We ran HSE06 on tetragonal Zn2SnGeP4 in I-4 and found that its theoretical Eg is 1.91 eV.